At the r2SCAN ΔSCF on r2SCAN+rVV10 geometries level, a surface Ti atom (bonded to 5 N, and to Co of the adsorbate; 0.1 Å below the adsorbate-free surface's top heavy atom) beside intact adsorbed CoCp(CO)2 on clean (100)-oriented TiN surface (θ = 0.86 nm⁻²) (remark: its lab check passed, but had no case like this; partly dissociated, with a bond stretched by over 18%; its calibration, in a metal, may not carry over) shows a Ti 2p3/2 core-level binding energy (CLBE, Fermi-level reference, aligned to one measured peak) of 454.92 eV.